According to r²SCAN, SnV2CS2 in P-3m1 (remark: with most of the surface rearranged) has a particle flatness (Wulff model) of 1.63, an elongation of the Wulff shape of 1 and an E_f of a 5 nm nanoparticle of -0.570 eV/atom.
At the r²SCAN level, strontium hafnium oxide (SrHf15O31) in P1 (remark: with most of the surface rearranged) shows a particle flatness (Wulff model) of 1.07, a relative area of the most exposed facet family in the Wulff construction of 27 % and a particle sphericity from the Wulff construction of 0.87.
At the r²SCAN level, TlLa4AlTiTa4O20 in P2_1 shows a particle flatness (Wulff model) of 1.68, a relative area of the most exposed facet family in the Wulff construction of 38 % and a weighted surface energy γ̄ (Wulff shape) of 0.86 J m-2.
According to r²SCAN+rVV10, wurtzite MgTe in P63mc has a particle flatness (Wulff model) of 1, a weighted surface energy γ̄ (Wulff shape) of 0.49 J m-2 and an E_f of a 5 nm nanoparticle of -0.897 eV/atom.
At the r²SCAN+rVV10 level, CsY16Ni14Bi14Te4 in Pm shows a particle flatness (Wulff model) of 4.89, a relative area of the most exposed facet family in the Wulff construction of 73 %, a weighted surface energy γ̄ (Wulff shape) of 0.48 J m-2 and an E_f of a 5 nm nanoparticle of -0.703 eV/atom.
At the r²SCAN level, KBF4 in P2_13 shows a particle flatness (Wulff model) of 1, an elongation of the Wulff shape of 1 and an E_f of a 5 nm nanoparticle of -3.209 eV/atom.
At the r²SCAN level, hafnium molybdenum oxide (HfMo2O8) in R-3 (remark: with most of the surface rearranged) shows a particle flatness (Wulff model) of 1.
According to r²SCAN, Bi4GeS8 in F-43m has a particle flatness (Wulff model) of 1, an elongation of the Wulff shape of 1 and an E_f of a 5 nm nanoparticle of -0.344 eV/atom.